We ran r²SCAN on Ca2AmNbO6 in Pc and found that its E_form is -3.21 eV atom⁻¹. We ran r²SCAN on CuRhF₆ in P3̄1c and found that its E_form is -1.78 eV atom⁻¹. We ran r²SCAN on SrNi₄Ga₈ in I4/mmm and found that its E_form is -0.35 eV atom⁻¹. We ran r²SCAN on MgRuBi in P4/nmm and found that its E_form is -0.10 eV atom⁻¹. We ran r²SCAN on BaAu₉Bi₂ in R3̄m and found that its E_form is -0.24 eV atom⁻¹. When GdI in R3̄m is calculated with r2SCAN+rVV10, the E_form is -1.12 eV atom⁻¹. When ordered Hf₀.₇₅Ti₀.₂₅Al₂ in R3m is calculated with r²SCAN, the E_form is -0.47 eV atom⁻¹. We ran r2SCAN+rVV10 on Cu₂CrSe₄ in I4̄2m and found that its E_form is -0.30 eV atom⁻¹. We ran r²SCAN on La2NiCuCd4 in Amm2 and found that its E_form is -0.34 eV atom⁻¹. We ran r2SCAN+rVV10 on LiPuH₂Cl₈ in P1̄ and found that its E_form is -1.44 eV atom⁻¹. When TaAlB₄ in Immm is calculated with r²SCAN, the E_form is -0.37 eV atom⁻¹. We ran r²SCAN on EuSn₃ in Pm3̄m and found that its E_form is -0.47 eV atom⁻¹. In experiments on EuSn3 (Pm-3m), the formation enthalpy is -50.48 kcal/mol, or -0.5473 eV/atom (AuCu3 type). When Mg₃BiSb in P1̄ is calculated with r2SCAN+rVV10, the E_form is -0.38 eV atom⁻¹. When V₃Ga₂Al in Cmmm is calculated with r²SCAN, the E_form is -0.31 eV atom⁻¹. When ordered TaW₀.₅Mo₀.₅ in P4/mmm is calculated with r²SCAN, the E_form is -0.15 eV atom⁻¹. We ran r²SCAN on V₄GaAl₄ in I4/mmm and found that its E_form is -0.24 eV atom⁻¹. We ran r2SCAN+U on Rb2LiPuBr5 in Cmc21 and found that its E_form is -1.91 eV atom⁻¹. When HfRhAu2 in Cmcm is calculated with r²SCAN, the E_form is -0.61 eV atom⁻¹. We ran r²SCAN on Yb2Tl in Pnma and found that its E_form is -0.44 eV atom⁻¹. We ran r²SCAN on K₂AcIrO₆ in C2/m and found that its E_form is -1.80 eV atom⁻¹. When gamagarite (Ba₂FeV₂O₈(OH)) is calculated with r2SCAN+U, the E_form is -2.58 eV atom⁻¹. When BaPdCuSn₂ in I4̄m2 is calculated with r²SCAN, the E_form is -0.54 eV atom⁻¹. We ran r2SCAN+U on Li₆Mn₅SbO₁₂ in C2 and found that its E_form is -2.06 eV atom⁻¹. When MgSbS₂I in C2/m is calculated with r2SCAN+rVV10, the E_form is -0.88 eV atom⁻¹. When ScMnGe in P6̄2m is calculated with r²SCAN, the E_form is -0.68 eV atom⁻¹. We ran r²SCAN on Y2Mg3Au2 in C2/m and found that its E_form is -0.61 eV atom⁻¹. We ran r²SCAN on MnPt₉Al₂ in P4/mmm and found that its E_form is -0.65 eV atom⁻¹. We ran r²SCAN on MnPd₂Pt₉ in P4/mmm and found that its E_form is -0.20 eV atom⁻¹. We ran r²SCAN on TiVCAs in P-6m2 and found that its E_form is -0.83 eV atom⁻¹. When MgNbRhZn in F4̄3m is calculated with r²SCAN, the E_form is -0.32 eV atom⁻¹. When SrMg₃Ag₂ in C2/m is calculated with r²SCAN, the E_form is -0.17 eV atom⁻¹. We ran r²SCAN on Ca₃PdAg in P2₁/c and found that its E_form is -0.42 eV atom⁻¹.